First-principles data

| formula | space group | case | functional | remark | result |
|---|---|---|---|---|---|
| TiV2Mn | Immm, No. 71 | (100) slab, 7.3 Å thick layer | GGA-PBEsol | - | surface energy γ 2.89 J/m^2 |
| BaNb4O6 | Cmmm, No. 65 | - | r²SCAN | - | lattice parameter a 5.928 Å; lattice parameter b 5.929 Å; cell parameter along the c axis 8.216 Å |
| MgO2 | Pa-3 | Ca substituting for Mg, 1 in 16 | r2SCAN+D3(BJ)-ATM | - | substitutional energy -0.22 eV |
| LiLa2FeO6 | R-3, No. 148 | Br_{Li} center, on 1 of 4 sublattice sites | AM05 | not the ground state; doubtful: the moment doesn't fit the electron count, so bands are partly filled on this k-mesh | net spin magnetization integrated over the cell 13.48 Bohr magnetons; maximum atom-resolved spin moment 2.887 Bohr magnetons |
| W3MoS4Te4 | Cm, No. 8 | - | HSE | - | electron effective mass 0.84 m0 |
| KNaTeBr6 | P312 | (11-20) surface, 14.7 Å film | GGA-PBEsol | - | calculated E_gap 1.36 eV |
| Mg2InBi | Pmmn, No. 59 | (100) slab, 8.0 Å thick layer | DFT-LDA | doubtful | electronic DOS in a window of about ±0.2 eV centered on the Fermi energy 0.409 states/eV per atom |
| V2Ir3Zn | P4/mmm, No. 123 | Au_{Zn} center, on 1 of 4 sublattice sites | GGA-PBEsol | - | electronic DOS in a window of about ±0.4 eV centered on the Fermi energy 0.891 states/eV per atom |